Simulation summary

rhombohedral Al₃InO₆ (space group R3) / LDA / electron effective mass 0.36 m_0
B19 AuCd / PBE / computed Eg 0.00 eV
cubic MoO₃ (space group Pm-3m) / PBE / density 4.291 g/cc / mean distance to the closest neighbouring atom 1.910 angstrom / length of lattice vector a 3.819 angstrom / average distance from the Mo site to its 6 nearest neighbors 1.910 angstrom; vs measured: MoO3 (orthorhombic, Pnma): density = 4.69 g/cm³
cubic AlNb₆Pt (space group Pm-3) / MACE-MPA-0 (machine-learned potential) (remark: without LO-TO splitting) / highest Γ-point phonon frequency 228 1/cm
rhombohedral Al₃Co₂Ni₂ (space group R-3m), +2.4% biaxial strain in the (0001) plane / PW91 / magnetic moment 0.32 μB per atom
t-O₂Zr, -2.25% uniaxial strain along [110] / PBE / computed lowest direct bandgap 4.112 eV; vs measured: O2Zr (tetragonal, P42/nmc): smallest direct gap = 5.87 eV (film, nanostructure, 5 nm layers in Al2O3 nanolaminate, Al2O3 absorption subtracted, optical transmission and reflection)
monoclinic AlAsIn₃Sb₃ (space group Pm) / PBE / shortest As–X distance (X in the first shell) 2.617 angstrom / maximum first-shell As–neighbour separation r_max 2.740 angstrom
cubic Co₂PbV (space group Fm-3m) / PBE (remark: without LO-TO splitting) / highest Γ-point phonon frequency 190 1/cm
hexagonal CoRe₄Ta₉ (space group P6₃/mmc) / PBE / largest on-site spin moment 0.000 μ_B
rhombohedral AgAsSe₂ (space group R-3m), at 1.5 GPa / PBEsol / electronic DOS in a window of about ±0.2 eV centered on the Fermi energy 0.165 states/eV per atom / ⟨vF⟩ 5.270 10⁵ m/s
cubic BaO₃Zr (space group Pm-3m), +2% biaxial strain in the (111) plane / optB88-vdW / strain energy 11.28 meV per atom / average in-plane normal stress (+ tensile, − compressive) 5.805 GPa
tetragonal Ag₂BaGeS₄ (space group I-42m) / PBEsol / length of lattice vector a 6.733 angstrom / lattice parameter c 8.082 angstrom / density 5.021 g/cc / mean distance to the closest neighbouring atom 2.432 angstrom / shortest Ag–X distance (X in the first shell) 2.554 angstrom / maximum first-shell Ag–neighbour separation r_max 2.554 angstrom; vs measured: a = 6.82 Å (tetragonal), density = 4.898 g/cm³ (tetragonal, calculated from X-ray cell)
Ba10N5ClBr4 (space group R-3m), +2.25% uniaxial strain along [11-20] / PBEsol / average volume per atom 28.7 A^3/atom
orthorhombic O₅Ta₂ (space group Cmmm) / PBE / energy relative to the Pmmn phase 0.35 meV per atom
hexagonal AlCd₂InO₅ (space group P6₃/mmc) / SevenNet-0 (machine-learned potential) / average volume per atom 14.1 A^3/atom
Ba3HfTi2O9 (space group Cmm2) / PBE (remark: doubtful: it includes the strain energy of another functional's geometry) / heat of formation -3.20 eV atom⁻¹
Cu2CdPbO4 (space group P4mm) / PBEsol / electronic DOS in a window of about ±0.2 eV centered on the Fermi energy 0.281 states/eV per atom
orthorhombic Mg₂SSe₂Zn (space group Cmc2₁), on the lattice of Mg2CdSe2S / HSE06@PBE / computed lowest direct bandgap 3.099 eV
rhombohedral NiPtSTe (space group R3m) / PET-OMat-S (machine-learned potential) (remark: doubtful: it includes the strain energy of another functional's geometry) / heat of formation -0.13 eV atom⁻¹
CdO, sheet / PBEsol / mean distance to the closest neighbouring atom 2.200 angstrom / thickness t measured between outermost atomic centres 0.000 angstrom / length of lattice vector a 3.111 angstrom / average distance from the Cd site to its 4 nearest neighbors 2.200 angstrom
trigonal NbPtS₂Se₂ (space group P3m1) / r2SCAN+rVV10 / average volume per atom 20.9 A^3/atom
cubic CaVO3 (space group Pm-3m), at 6 GPa / PBE (remark: doubtful) / magnetic moment 0.07 μB per atom
lacunar spinel GaS₈V₄ (space group F-43m), +2.4% uniaxial strain along [001] / LDA / magnetic moment 0.37 μB per atom; vs measured: unstrained GaS8V4 (F-43m): saturation moment per atom = 0.062 μB
zinc blende AlP / PBE / average volume per atom 20.9 A^3/atom